Computed values

| compound | symmetry | theory | V-site V_zz [×10²¹ V/m²] | EFG asymmetry (V) | V quadrupolar coupling magnitude [MHz] | highest pure quadrupole resonance frequency of vanadium [MHz] | Mn-site V_zz [×10²¹ V/m²] | EFG asymmetry (Mn) |
|---|---|---|---|---|---|---|---|---|
| VMnAl | I4mm | r2SCAN meta-GGA | 1.09 | 0.00 | 1.37 | 0.294 | -1.11 | 0.00 |